Simulation summary

DFT-HSE06 run on wurtzite AlN containing 4.17 at.% ytterbium relative to total cations, unstressed single-domain crystal, disorder represented by a single Al₄₆Yb₂N₄₈ quasirandom cell (remark: not checked against measurements) finished: piezoelectric tensor element e33 = 1.61 C m⁻², piezoelectric tensor element e31 = -0.62 C m⁻², piezoelectric tensor element e15 = -0.33 C m⁻², e31,f piezoelectric coefficient of a substrate-clamped film = -1.15 C m⁻²
DFT (LDA) run on wurtzite Al0.67Sc0.33N with Gd on 2.08% of the cation sites, stress-free, one quasi-random Al31Sc16GdN48 cell, single domain (remark: not checked against measurements) finished: piezoelectric tensor element e33 = 2.87 C m⁻², piezoelectric tensor element e31 = -0.79 C m⁻², piezoelectric tensor element e15 = -0.27 C m⁻², e31,f piezoelectric coefficient of a substrate-clamped film = -2.98 C m⁻²
r²SCAN+rVV10 run on vacancy-compensated Er-doped Pca2₁ HfO₂, Er on 6.25% of cation sites and vacancies on 1.56% of O sites, one Hf₃₀Er₂O₆₃ quasi-random supercell as a single-domain (001) film, equibiaxial strain of +2%, Voigt axes set with 1 on the long axis and 3 on the polarization vector counted from the fluorite structure (remark: not checked against measurements) finished: piezoelectric tensor element e33 = -1.95 C m⁻², piezoelectric tensor element e31 = -2.69 C m⁻², piezoelectric tensor element e32 = -1.71 C m⁻², piezoelectric tensor element e15 = -0.52 C m⁻², piezoelectric tensor element e24 = 0.41 C m⁻²
DFT-r2SCAN run on vacancy-compensated Ca-doped Pca2₁ Hf₀.₅Zr₀.₅O₂, Ca on 3.12% of cation sites and vacancies on 1.56% of O sites, one Zr₁₆Hf₁₅CaO₆₃ quasi-random supercell as a single-domain (111) film, equibiaxial strain of -1%, Voigt axes set with 1 on the long axis and 3 on the polarization vector counted from the fluorite structure (remark: not checked against measurements) finished: piezoelectric tensor element e33 = -1.35 C m⁻², piezoelectric tensor element e31 = -1.30 C m⁻², piezoelectric tensor element e32 = -1.61 C m⁻², piezoelectric tensor element e15 = -0.19 C m⁻², piezoelectric tensor element e24 = 0.66 C m⁻²
DFT (LDA) run on polar orthorhombic (Pca21) ZrO2 with Lu on 3.12% of the cation sites and Ta on 3.12% of the cation sites, stress-free, one quasi-random Zr30LuTaO64 cell, single domain, axis 1 the long one and 3 along the polarization as counted from fluorite (remark: not checked against measurements) finished: piezoelectric tensor element e33 = -1.75 C m⁻², piezoelectric tensor element e31 = -1.26 C m⁻², piezoelectric tensor element e32 = -1.68 C m⁻², piezoelectric tensor element e15 = -0.19 C m⁻², piezoelectric tensor element e24 = 0.78 C m⁻²
DFT-r2SCAN run on vacancy-compensated La-doped Pca2₁ Hf₀.₅Zr₀.₅O₂, La on 6.25% of cation sites and vacancies on 1.56% of O sites, one Hf₁₅Zr₁₅La₂O₆₃ quasi-random supercell as a single-domain (001) film, equibiaxial strain of +2%, Voigt axes set with 1 on the long axis and 3 on the polarization vector counted from the fluorite structure (remark: not checked against measurements) finished: piezoelectric tensor element e33 = -2.15 C m⁻², piezoelectric tensor element e31 = -3.70 C m⁻², piezoelectric tensor element e32 = -2.27 C m⁻², piezoelectric tensor element e15 = -0.81 C m⁻², piezoelectric tensor element e24 = 0.29 C m⁻²
DFT-HSE06 run on wz-Al₀.₈₃Sc₀.₁₇N containing compensating V_cation (2.08% of cation sites) and V_N (2.08% of N sites), unstressed single-domain crystal, disorder represented by a single Al₃₉Sc₈N₄₇ quasirandom cell finished: piezoelectric tensor element e33 = 2.07 C m⁻², piezoelectric tensor element e31 = -0.61 C m⁻², piezoelectric tensor element e15 = -0.27 C m⁻², e31,f piezoelectric coefficient of a substrate-clamped film = -1.56 C m⁻²
DFT (LDA) run on wurtzite AlN containing 16.7 at.% yttrium relative to total cations, (0001) film, ε_xx = ε_yy = +2%, single SQS cell (Al₄₀Y₈N₄₈), single ferroelectric domain (remark: not checked against measurements) finished: piezoelectric tensor element e33 = 2.39 C m⁻², piezoelectric tensor element e31 = -0.69 C m⁻², piezoelectric tensor element e15 = -0.27 C m⁻², e31,f piezoelectric coefficient of a substrate-clamped film = -1.85 C m⁻²